DFT results

Ca2HfO4 (space group Pbam, No. 55); r2SCAN; B/G: 1.80; longitudinal sound velocity: 6.38 km s⁻¹; speed of sound (transverse waves): 3.60 km s⁻¹; average sound velocity: 4.01 km s⁻¹; θ_D: 506 K; κ_min: 1.4 W/(m K)
CuIrSiS4 (space group Imma); HSE06; calculated direct band gap: 2.06 eV; calculated E_g (with SOC): 2.06 eV; calculated minimum direct band gap with spin-orbit coupling: 2.06 eV
Hf3NiGa2Al3 (space group P-62m); r2SCAN; electric field gradient V_zz at Al: -0.88 ×10²¹ V/m²; η_Q(Al): 0.55; modulus of the aluminum nuclear quadrupole coupling e²Qq/h: 3.12 MHz; max. NQR freq. (Al): 0.889 MHz
Hf3ZrZn8 (space group P3m1, No. 156); r2SCAN; resistivity × MFP, worst axis: 22.4 ×10⁻¹⁶ Ω m²; spin polarization of the current: -5 %
ScHfPd4Ga2 (space group P-6m2, No. 187); r2SCAN; imaginary dielectric function ε_2 (interband only) at 3 eV: 15; imaginary dielectric function ε_2 (interband only) at 5 eV: 8.6
CrFeSb (space group F-43m, No. 216); r2SCAN; mean Bader atomic volume of chromium: 13.7 Å³; mean Bader atomic volume of iron: 14.5 Å³; mean Bader atomic volume of antimony: 26.7 Å³
In2NpSbO8 (space group Cmmm, No. 65); r2SCAN; conduction-band effective mass along a: 1.6 m_0; electron effective mass m_e* along the b direction: 1.8 m_0; effective mass of electrons along the crystallographic c axis: 4.5 m_0
CsPb2HgBr8 (space group P-1); r2SCAN+rVV10; electric field gradient V_zz at Cs: 6.25 ×10²¹ V/m²; η_Q(Cs): 0.91; modulus of the cesium nuclear quadrupole coupling e²Qq/h: 0.519 MHz; max. NQR freq. (Cs): 0.101 MHz; electric field gradient V_zz at Pb: -20.2 ×10²¹ V/m²; η_Q(Pb): 0.64
Mg14FeVO16 (space group P4/mmm, No. 123); r2SCAN+U; B/G: 1.35; longitudinal sound velocity: 9.32 km s⁻¹; speed of sound (transverse waves): 5.69 km s⁻¹; average sound velocity: 6.29 km s⁻¹; θ_D: 886 K; κ_min: 2.6 W/(m K)
Ba3Sn2Ge4 (space group C2/m, No. 12), 119Sn nuclear gamma resonance (NGR) spectrum; r2SCAN; chemical isomer shift of tin relative to SnO2 or CaSnO3: 2.11 mm/s; tin quadrupole splitting Δ: 1.08 mm/s; electric field gradient V_zz at Sn: -13.0 ×10²¹ V/m²; η_Q(Sn): 0.20
Fe4Rh2Pd3 (space group P-3m1); r2SCAN; formation enthalpy: -0.12 eV per atom
CuAuSb2 (space group Amm2, No. 38); r2SCAN; nearest-neighbour Cu–Au distance: 2.67 Å; nearest-neighbour Cu–Sb distance: 2.70 Å
Sr2Mg4Zn3Ga (space group P-4m2); r2SCAN; nearest-neighbour Mg–Zn distance: 2.70 Å; nearest-neighbour Mg–Ga distance: 2.72 Å; nearest-neighbour Sr–Mg distance: 3.54 Å
AcCu2GeSi (space group I4mm, No. 107); r2SCAN; Ac 6d projected DOS at the Fermi level (states/eV per Ac atom): 0.36; Ac 5f projected DOS at the Fermi level (states/eV per Ac atom): 0.10; Cu 3d projected DOS at the Fermi level (states/eV per Cu atom): 0.11; Ge 4s projected DOS at the Fermi level (states/eV per Ge atom): 0.026; Ge 4p projected DOS at the Fermi level (states/eV per Ge atom): 0.31; Si 3p projected DOS at the Fermi level (states/eV per Si atom): 0.29
Ca2Ga3Si (space group Pmm2, No. 25); r2SCAN; real part of the relative permittivity at 633 nm: 21; imaginary permittivity ε″ at 633 nm: 15
CaPd2P2 (space group P4/nmm, No. 129); r2SCAN; Pd 4d PDOS per atom integrated over occupied states: 9.2; centre of gravity of the occupied Pd 4d states with respect to the Fermi energy: -3.87 eV; P 3p PDOS per atom integrated over occupied states: 3.8; centre of gravity of the occupied P 3p states with respect to the Fermi energy: -3.96 eV
FeTaMoO6 (space group P4_2nm, No. 102); r2SCAN+U; nearest-neighbour Mo–O distance: 1.90 Å; nearest-neighbour Ta–O distance: 1.95 Å; nearest-neighbour Fe–O distance: 2.03 Å
Ti2Mn (space group I4/mmm, No. 139); r2SCAN; Ti 3d projected DOS at the Fermi level (states/eV per Ti atom): 0.54; Mn 3d projected DOS at the Fermi level (states/eV per Mn atom): 0.59
C8H7CuIN3 (space group P-1, No. 2); r2SCAN+rVV10; band gap pressure coefficient: -43.7 meV/GPa; calculated V(dE_g/dV): 0.66 eV; calculated volume deformation potential of the minimum direct band gap: 0.31 eV; bulk modulus −V(∂P/∂V): 15.1 GPa
Rb4SeS (space group P4/mmm, No. 123); r2SCAN + spin-orbit coupling; spin-orbit-induced spin splitting in the valence band: 0.00 meV; linear spin-splitting coefficient for holes: 0.00 eV Å; conduction-band spin splitting Δ_c: 0.00 meV; spin-splitting coefficient α_CB: 0.00 eV Å
HfTaC2 (space group P4/mmm, No. 123); r2SCAN; electric field gradient V_zz at Hf: 1.90 ×10²¹ V/m²; η_Q(Hf): 0.00; modulus of the hafnium nuclear quadrupole coupling e²Qq/h: 155 MHz; max. NQR freq. (Hf): 33.1 MHz; electric field gradient V_zz at Ta: -7.52 ×10²¹ V/m²; η_Q(Ta): 0.00
YAgP2Se6 (space group P-31c, No. 163); r2SCAN+rVV10; splitting of the top two valence bands: 0.00 eV
Zr2MnZn16 (space group R3m); r2SCAN; formation enthalpy: -0.18 eV per atom
BaAg3Si2 (space group C2/m); r2SCAN; formation enthalpy: -0.17 eV per atom